B3LYP-D4/C-PCM with no outer waters predicts that aqueous [Mo(C6H5O7)(H2O)3] (octahedral, quartet, ligand bound by 1 alcohol O and 2 carboxyl O, protonated at carboxyl O; ligand, in any protonation state: citrate) has a Mo–O (ligand alcohol) bond distance of 2.027 angstrom, a shortest Mo–ligand bond distance among the carboxyl O donors of 2.069 angstrom, a largest distance from Mo to a coordinated carboxyl O atom of 2.077 angstrom, a min. Mo–water bond length of 2.196 angstrom and a maximum Mo–O(water) bond length of 2.214 angstrom.